| Formula | Symmetry | Functional | ΔE_mix vs. F-43m MgSe and F-43m CdSe [meV per atom] |
|---|---|---|---|
| cubic ordered Mg0.25Cd0.75Se | P-43m | r2SCAN+rVV10 | 1.666 |